First-principles data

[PBE] GeSi3 (P3m1, No. 156), As replacing Ge, doped at 1 in 9, biaxially strained by -1.5% in the (0001) plane: energy of substitution = 0.49 eV